Computed values

Q: What does AM05 give for TaVN2 [P31m, #157] (remark: doubtful: it includes the strain energy of another functional's geometry)?
A: The enthalpy of formation is -1.2 eV per atom.